DFT results

Crystal & Functional & Remark & Elevation of the chlorine atom above the sheet's outer plane of atoms with charge 0 [Å] & Atomic charge of Cl by Bader partitioning, total charge 0 [e] & net magnetic moment from spin at q = -1 [Bohr magnetons] & Cl–Sn bond length to the nearest neighbor (q = -1) [Å] & Elevation of the chlorine atom above the sheet's outer plane of atoms with charge -1 [Å] & Atomic charge of Cl by Bader partitioning, total charge -1 [e] \\
\hline
an adatom of Cl on free-standing monolayer 1T-SnSe2 & DFT-HSE06 & such sites, shapes and spins missed their lab check & 2.01 & -0.38 & 0.0 & 2.37 & 2.91 & -0.61 \\